Computed values

Within LAK, 4H-germanium ([0001] axis strained uniaxially by +2%) is found to have a calculated band gap Eg of 0.00 eV. GaHgCdCuS₄ in #82 was studied in evGW0@r2SCAN, where its calculated band gap Eg equals 0.99 eV. C₃H₅AuFAs in #11 was studied in TASK, where its calculated band gap Eg equals 0.00 eV. TaI₃Br in #12 was studied in HSE06+D3(BJ), where its calculated band gap Eg equals 0.86 eV. Ga₂AuBa in #63 was studied in HSE12s, where its calculated band gap Eg equals 0.00 eV. BiSr₂AsO₂Te₃ in #8 was studied in HSE06, where its calculated band gap Eg equals 1.15 eV. Within PBEsol, CuBa₂F₆ in #139 is found to have a calculated band gap Eg of 0.00 eV. Within HSE06, Ta2WSi3C6 in P3m1 is found to have a calculated band gap Eg of 0.00 eV.